Calculated properties

## FeRhCu2 (I-4m2), (100) slab, thickness t = 5.5 Å
hybrid DFT (HSE06) results
DOS within ~0.2 eV of EF: 0.290 states/eV per atom
DOS spin polarization near EF: -12.63 %
largest atomic spin magnetic moment: 3.631 μB

## ScZrS (P4/nmm), (100) slab, thickness t = 7.2 Å
AM05 results
DOS within ~0.2 eV of EF: 1.229 states/eV per atom

## LaC8 (P6/mmm), (10-11) slab, thickness t = 6.3 Å
hybrid DFT (HSE06) results
DOS within ~0.2 eV of EF: 0.133 states/eV per atom

## Hf4AlC2Te (P-6m2)
DFT-PBEsol results
DOS within ~0.2 eV of EF: 0.203 states/eV per atom

## YbZnPb, (10-10) surface slab, about 8 Å thick, with cadmium in place of the outermost zinc
TM results
remark: doubtful
DOS within ~0.2 eV of EF: 0.573 states/eV per atom

## ZrIrP (Pnma), (100) slab, thickness t = 16.2 Å
DFT-PBEsol results
DOS within ~0.2 eV of EF: 0.330 states/eV per atom

## ordered Ge0.5Si0.5C (Ama2), (100) slab, thickness t = 10.6 Å
hybrid DFT (HSE06) results
DOS within ~0.2 eV of EF: 0.169 states/eV per atom

## Ta4PtNi (P4/mcc), (101) slab, thickness t = 5.9 Å
DFT (r2SCAN) results
DOS within ~0.2 eV of EF: 1.036 states/eV per atom

## Zr2AuAg (P4/mmm)
WC results
DOS within ~0.2 eV of EF: 1.120 states/eV per atom
mean magnitude of the group velocity on the Fermi surface: 4.372 10⁵ m/s

## Ni2CuAl2 (P3m1), (11-20) slab, thickness t = 4.0 Å
hybrid DFT (HSE06) results
remark: doubtful
DOS within ~0.2 eV of EF: 0.395 states/eV per atom

## SrCaAg3 (Cmcm)
DFT-PBEsol results
DOS within ~0.2 eV of EF: 0.467 states/eV per atom
arithmetic mean of the Voigt and Reuss shear moduli: 17.59 GPa
Young's modulus E in the Hill approximation: 46.32 GPa
VRH Poisson's ratio: 0.317
polycrystalline longitudinal elastic wave velocity vl: 3.355 km/s
transverse elastic wave velocity in the polycrystal: 1.737 km/s

## PdNiP (P4/nmm), (100) surface, 10.7 Å film
hybrid DFT (HSE06) results
DOS within ~0.2 eV of EF: 0.209 states/eV per atom

## Rh4Ni5 (I4/mmm), (100) slab, thickness t = 7.7 Å
DFT-PBEsol results
DOS within ~0.2 eV of EF: 1.808 states/eV per atom
DOS spin polarization near EF: -27.04 %
largest atomic spin magnetic moment: 0.814 μB

## LaTiGe (P4/nmm), (100) slab, thickness t = 8.2 Å
hybrid DFT (HSE06) results
DOS within ~0.2 eV of EF: 0.294 states/eV per atom
DOS spin polarization near EF: -4.34 %
largest atomic spin magnetic moment: 0.946 μB

## YbAuIn (P-62m), (10-10) surface, 6.7 Å film
DFT (r2SCAN) results
remark: doubtful
DOS within ~0.2 eV of EF: 1.318 states/eV per atom

## FeN4 (P-1), (110) surface, 5.3 Å film
DFT (r2SCAN) results
DOS within ~0.2 eV of EF: 0.287 states/eV per atom
DOS spin polarization near EF: 6.71 %
largest atomic spin magnetic moment: 2.920 μB

## Sc3Zr (P-6m2)
r2SCAN+SOC results
DOS within ~0.2 eV of EF: 1.826 states/eV per atom
mean magnitude of the group velocity on the Fermi surface: 2.064 10⁵ m/s

## Au2Bi3 (P63/mmc), (0001) surface, 6.7 Å film
DFT-PBEsol results
remark: doubtful
DOS within ~0.2 eV of EF: 0.816 states/eV per atom

## MgFe4Sn6 (I-42m), (001) slab, thickness t = 9.5 Å
DFT (r2SCAN) results
DOS within ~0.2 eV of EF: 0.513 states/eV per atom
largest atomic spin magnetic moment: 2.748 μB

## Sr2CuO2ClI (I4mm)
BEEF-vdW results
DOS within ~0.2 eV of EF: 0.129 states/eV per atom

## PtSbSe (Pmn21), (010) slab, thickness t = 15.5 Å
DFT (r2SCAN) results
DOS within ~0.2 eV of EF: 0.474 states/eV per atom

## Cs2Rh2NiS4, (110) surface slab, ca. 8 Å thick, in the ordered crystal's own setting, outermost S sites occupied by Se
DFT-PBEsol results
DOS within ~0.2 eV of EF: 0.921 states/eV per atom
DOS spin polarization near EF: 12.64 %
largest atomic spin magnetic moment: 0.471 μB

## Y3CBi (P63/mmc), (10-10) slab, thickness t = 17.5 Å
r2SCAN+SOC results
DOS within ~0.2 eV of EF: 0.864 states/eV per atom

## Co3PtCu3 (R3m)
AM05 results
DOS within ~0.2 eV of EF: 1.032 states/eV per atom
DOS spin polarization near EF: -68.02 %
largest atomic spin magnetic moment: 1.716 μB